Simulation summary

r2SCAN on HSE06 geometries run on monoclinic zirconia, fluorine–magnesium complex (F_O–Mg_Zr), charge 0, spin 1/2, on the O site with 3 Zr at a mean 2.09 Å, about C1 symmetry, nucleus: Zr with 7 O at 2.05 to 2.25 Å, 2.25 Å from the atom with the most spin (remark: this charge is never the stable one) finished: quadrupolar coupling constant of ⁹¹Zr = -27.5 MHz, Voronoi spin population of the atom = -0.014 electrons